{"compound": "alpha-Al2O3", "space_group": "R-3c", "system": "Ga_Al center, charge +1, spin 1/2, about C1 symmetry, nucleus: Al with 6 O at 1.84 to 1.96 Å, 1.93 Å from the atom with the most spin", "method": "PBEsol on HSE06 geometries", "remark": "the isotropic part lacks core polarization", "isotropic ²⁷Al HFCC [MHz]": -10.0, "²⁷Al anisotropic hyperfine constant b (A∥ = a + 2b) [MHz]": 0.55}
{"compound": "AlN", "system": "Ge_N center, charge +2, spin 3/2, about C3v symmetry, nucleus: Al with 3 N at 1.84 Å and 1 Ge at 2.40 Å, 2.4 Å from the atom with the most spin, mean of 3 alike", "method": "r2SCAN on HSE06 geometries", "remark": "the isotropic part lacks core polarization", "isotropic ²⁷Al HFCC [MHz]": 16.1, "²⁷Al anisotropic hyperfine constant b (A∥ = a + 2b) [MHz]": 6.49}